Calculated properties

binary-encounter-Bethe (BEB) theory on G0W0 levels//ωB97X-D3(BJ) predicts that gaseous Ga(NH3) (name: amminegallium) (remark: not checked against measurements) has a total electron-impact ionization cross section at 8 eV of 1.75 Å², a total electron-impact ionization cross section at 10 eV of 2.57 Å², a total electron-impact ionization cross section at 12 eV of 3.40 Å², a total electron-impact ionization cross section at 15 eV of 4.42 Å², a total electron-impact ionization cross section at 20 eV of 5.74 Å² and a total electron-impact ionization cross section at 30 eV of 7.33 Å².
binary-encounter-Bethe (BEB) theory on Hartree-Fock orbitals with an ωB97M-V threshold gives gaseous Te(NEtMe)2 (name: bis(ethylmethylamido)tellurium) (remark: not checked against measurements) a total electron-impact ionization cross section at 8 eV of 0.0657 Å², a total electron-impact ionization cross section at 10 eV of 0.912 Å², a total electron-impact ionization cross section at 12 eV of 2.11 Å², a total electron-impact ionization cross section at 15 eV of 4.40 Å², a total electron-impact ionization cross section at 20 eV of 9.75 Å² and a total electron-impact ionization cross section at 30 eV of 17.7 Å².
binary-encounter-Bethe (BEB) theory on G0W0 levels//ωB97X-D3(BJ) gives gaseous Mo(NCMe) (name: (acetonitrile)molybdenum) (remark: not checked against measurements) a total electron-impact ionization cross section at 8 eV of 0.256 Å², a total electron-impact ionization cross section at 10 eV of 1.45 Å², a total electron-impact ionization cross section at 12 eV of 2.65 Å², a total electron-impact ionization cross section at 15 eV of 4.63 Å², a total electron-impact ionization cross section at 20 eV of 7.78 Å² and a total electron-impact ionization cross section at 30 eV of 11.6 Å².
binary-encounter-Bethe (BEB) theory on G0W0 levels//ωB97X-D3(BJ) predicts that gaseous Y(SH) (name: (sulfanyl)yttrium) (remark: not checked against measurements) has a total electron-impact ionization cross section at 8 eV of 1.23 Å², a total electron-impact ionization cross section at 10 eV of 2.55 Å², a total electron-impact ionization cross section at 12 eV of 4.13 Å², a total electron-impact ionization cross section at 15 eV of 6.15 Å², a total electron-impact ionization cross section at 20 eV of 8.45 Å² and a total electron-impact ionization cross section at 30 eV of 10.6 Å².
binary-encounter-Bethe (BEB) theory on Hartree-Fock orbitals with an ωB97M-V threshold gives gaseous Co(vtms)(CO)(NO) (name: carbonyl(nitrosyl)(vinyltrimethylsilane)cobalt) (remark: not checked against measurements; its ionization threshold is unsure; Hartree-Fock's electronic state differs from DFT's, so it's rougher; spin-contaminated) a total electron-impact ionization cross section at 8 eV of 0.0819 Å², a total electron-impact ionization cross section at 10 eV of 0.488 Å², a total electron-impact ionization cross section at 12 eV of 1.11 Å², a total electron-impact ionization cross section at 15 eV of 2.89 Å², a total electron-impact ionization cross section at 20 eV of 7.31 Å² and a total electron-impact ionization cross section at 30 eV of 14.7 Å².
binary-encounter-Bethe (BEB) theory on G0W0 levels//ωB97X-D3(BJ) gives gaseous Nb(SH) (name: (sulfanyl)niobium) (remark: not checked against measurements) a total electron-impact ionization cross section at 8 eV of 0.403 Å², a total electron-impact ionization cross section at 10 eV of 1.60 Å², a total electron-impact ionization cross section at 12 eV of 3.22 Å², a total electron-impact ionization cross section at 15 eV of 5.40 Å², a total electron-impact ionization cross section at 20 eV of 8.05 Å² and a total electron-impact ionization cross section at 30 eV of 10.8 Å².
binary-encounter-Bethe (BEB) theory on G0W0 levels//ωB97X-D3(BJ) gives gaseous SiI (name: iodosilylidyne radical) (remark: not checked against measurements) a total electron-impact ionization cross section at 8 eV of 0.131 Å², a total electron-impact ionization cross section at 10 eV of 0.578 Å², a total electron-impact ionization cross section at 12 eV of 1.80 Å², a total electron-impact ionization cross section at 15 eV of 3.77 Å², a total electron-impact ionization cross section at 20 eV of 6.32 Å² and a total electron-impact ionization cross section at 30 eV of 8.94 Å².
binary-encounter-Bethe (BEB) theory on Hartree-Fock orbitals with an ωB97M-V threshold gives gaseous Y(NH2)(NEtMe)2 (name: amidobis(ethylmethylamido)yttrium) (remark: not checked against measurements) a total electron-impact ionization cross section at 8 eV of 0.145 Å², a total electron-impact ionization cross section at 10 eV of 0.901 Å², a total electron-impact ionization cross section at 12 eV of 2.05 Å², a total electron-impact ionization cross section at 15 eV of 4.60 Å², a total electron-impact ionization cross section at 20 eV of 10.5 Å² and a total electron-impact ionization cross section at 30 eV of 19.1 Å².